DFT results

SnO, sheet, +1% uniaxial strain along a shortest lattice vector by r2SCAN → ionization potential 5.77 eV
Hg1 Sr1 (#221) by r2SCAN (remark: without LO-TO splitting) → highest zone-center phonon 87 cm-1
O4 Sc2 Zn1 (#227) by rigid-ion Morse (force field) → lowest optical phonon at the zone centre (negative if imaginary) 177.5 cm⁻¹
Nb1 S5 Ta1 (#38) by optB88-vdW → density of states within about 0.2 eV of the Fermi level 0.604 states/eV per atom